At the r2SCAN level, AgIn5O8 (F-43m) shows a rms displacement along one axis at 298 K (Ag) of 0.130 Å, a rms displacement along one axis at 298 K (In) of 0.084 Å and a rms displacement along one axis at 298 K (O) of 0.090 Å.
At the r2SCAN level, pyrite-type MgSe2 (Pa-3) shows a rms displacement along one axis at 298 K (Mg) of 0.107 Å and a rms displacement along one axis at 298 K (Se) of 0.093 Å.
At the r2SCAN level, BaSn(PO4)2 (P-3) shows a rms displacement along one axis at 298 K (Ba) of 0.100 Å, a rms displacement along one axis at 298 K (Sn) of 0.069 Å, a rms displacement along one axis at 298 K (P) of 0.072 Å and a rms displacement along one axis at 298 K (O) of 0.101 Å.
At the r²SCAN+U level, Li2CoCl4 (P2/m) shows a rms displacement along one axis at 298 K (Li) of 0.169 Å, a rms displacement along one axis at 298 K (Co) of 0.115 Å and a rms displacement along one axis at 298 K (Cl) of 0.119 Å.
At the r²SCAN+rVV10 level, Cs2GaSb2 (No. 62) shows a rms displacement along one axis at 298 K (Cs) of 0.182 Å, a rms displacement along one axis at 298 K (Ga) of 0.138 Å and a rms displacement along one axis at 298 K (Sb) of 0.148 Å.
According to r2SCAN, Ba(AsF6)F (No. 2) has a rms displacement along one axis at 298 K (Ba) of 0.115 Å, a rms displacement along one axis at 298 K (As) of 0.109 Å and a rms displacement along one axis at 298 K (F) of 0.150 Å.
At the r²SCAN+rVV10 level, Lu(OH)2Cl (No. 11) shows a rms displacement along one axis at 298 K (Lu) of 0.076 Å, a rms displacement along one axis at 298 K (O) of 0.085 Å, a rms displacement along one axis at 298 K (H) of 0.157 Å and a rms displacement along one axis at 298 K (Cl) of 0.102 Å.
According to r2SCAN, La2ZnPtO6 (No. 148) has a rms displacement along one axis at 298 K (La) of 0.082 Å, a rms displacement along one axis at 298 K (Zn) of 0.074 Å, a rms displacement along one axis at 298 K (Pt) of 0.056 Å and a rms displacement along one axis at 298 K (O) of 0.107 Å.
According to r2SCAN, GdCu4Ag (F-43m) has a rms displacement along one axis at 298 K (Gd) of 0.078 Å, a rms displacement along one axis at 298 K (Cu) of 0.086 Å and a rms displacement along one axis at 298 K (Ag) of 0.094 Å.
At the r2SCAN level, MgB4O7 (No. 63) shows a rms displacement along one axis at 298 K (Mg) of 0.066 Å, a rms displacement along one axis at 298 K (B) of 0.057 Å and a rms displacement along one axis at 298 K (O) of 0.059 Å.
According to r2SCAN, LBO (LiB3O5) (No. 33) has a rms displacement along one axis at 298 K (Li) of 0.124 Å, a rms displacement along one axis at 298 K (B) of 0.078 Å and a rms displacement along one axis at 298 K (O) of 0.087 Å.
At the r²SCAN+rVV10 level, C8H20Cu3N2O14P4 (No. 2) shows a rms displacement along one axis at 298 K (N) of 0.137 Å, a rms displacement along one axis at 298 K (H) of 0.206 Å, a rms displacement along one axis at 298 K (Cu) of 0.103 Å, a rms displacement along one axis at 298 K (C) of 0.138 Å, a rms displacement along one axis at 298 K (P) of 0.098 Å and a rms displacement along one axis at 298 K (O) of 0.121 Å.
According to r2SCAN, CaLa2ZrO6 (No. 146) has a rms displacement along one axis at 298 K (Ca) of 0.074 Å, a rms displacement along one axis at 298 K (La) of 0.078 Å, a rms displacement along one axis at 298 K (Zr) of 0.065 Å and a rms displacement along one axis at 298 K (O) of 0.092 Å.
According to r2SCAN, LiSr2Be(B2O5)(BO3) (No. 14) has a rms displacement along one axis at 298 K (Li) of 0.127 Å, a rms displacement along one axis at 298 K (Sr) of 0.091 Å, a rms displacement along one axis at 298 K (Be) of 0.088 Å, a rms displacement along one axis at 298 K (B) of 0.085 Å and a rms displacement along one axis at 298 K (O) of 0.103 Å.
At the r²SCAN+rVV10 level, Zn3BeTe4 (No. 215) shows a rms displacement along one axis at 298 K (Zn) of 0.116 Å, a rms displacement along one axis at 298 K (Be) of 0.114 Å and a rms displacement along one axis at 298 K (Te) of 0.099 Å.
According to r2SCAN, fluorite-type AuGa2 has a rms displacement along one axis at 298 K (Au) of 0.119 Å and a rms displacement along one axis at 298 K (Ga) of 0.119 Å.
At the r2SCAN level, ZnCrIrO6 (P42nm) shows a rms displacement along one axis at 298 K (Zn) of 0.074 Å, a rms displacement along one axis at 298 K (Cr) of 0.062 Å, a rms displacement along one axis at 298 K (Ir) of 0.051 Å and a rms displacement along one axis at 298 K (O) of 0.074 Å.
According to r2SCAN, full-Heusler Co2MnSb has a rms displacement along one axis at 298 K (Co) of 0.066 Å, a rms displacement along one axis at 298 K (Mn) of 0.067 Å and a rms displacement along one axis at 298 K (Sb) of 0.060 Å.
At the r2SCAN level, CdBeO2 (No. 33) shows a rms displacement along one axis at 298 K (Cd) of 0.087 Å, a rms displacement along one axis at 298 K (Be) of 0.077 Å and a rms displacement along one axis at 298 K (O) of 0.079 Å.
According to r2SCAN, titanite-type CaSi2O5 has a rms displacement along one axis at 298 K (Ca) of 0.075 Å, a rms displacement along one axis at 298 K (Si) of 0.054 Å and a rms displacement along one axis at 298 K (O) of 0.068 Å.
According to r²SCAN+rVV10, Ba2ScAlS5 (No. 36) has a rms displacement along one axis at 298 K (Ba) of 0.102 Å, a rms displacement along one axis at 298 K (Sc) of 0.093 Å, a rms displacement along one axis at 298 K (Al) of 0.098 Å and a rms displacement along one axis at 298 K (S) of 0.100 Å.
According to r²SCAN+rVV10, NiPS3 (C2/m) has a rms displacement along one axis at 298 K (Ni) of 0.096 Å, a rms displacement along one axis at 298 K (P) of 0.084 Å and a rms displacement along one axis at 298 K (S) of 0.093 Å.
At the r2SCAN level, CaSc2TiO6 (No. 146) shows a rms displacement along one axis at 298 K (Ca) of 0.082 Å, a rms displacement along one axis at 298 K (Sc) of 0.068 Å, a rms displacement along one axis at 298 K (Ti) of 0.065 Å and a rms displacement along one axis at 298 K (O) of 0.077 Å.
At the r²SCAN+U level, NiTiTeO6 (No. 163) shows a rms displacement along one axis at 298 K (Ni) of 0.074 Å, a rms displacement along one axis at 298 K (Ti) of 0.072 Å, a rms displacement along one axis at 298 K (Te) of 0.059 Å and a rms displacement along one axis at 298 K (O) of 0.073 Å.